First-principles data

PBEsol run on VTa2C3(110) slab (I4/mmm), 8.7 Å thick layer finished: vacuum work function = 3.8 eV
PBEsol run on rock-salt ZnO (Fm-3m), (001) surface, 19.2 Å film finished: electron affinity = 4.3 eV [measured: ZnO (hexagonal, P63mc): electron affinity 4.57 eV]
MACE-MPA-0 (machine-learned potential) run on MgTiNi2Bi2 (R3m) finished: arithmetic mean of the Voigt and Reuss shear moduli = 38.34 GPa, VRH Young's modulus = 98.56 GPa, elastic stiffness c11 = 128.6 GPa, elastic stiffness c12 = 53.37 GPa, elastic stiffness c13 = 50.86 GPa, elastic stiffness c33 = 121.5 GPa
WC run on wurtzite AlP (P63mc), (11-20) surface, 7.7 Å film (remark: doubtful: it includes the strain energy of another functional's geometry) finished: γ_surf = 0.9 J/m2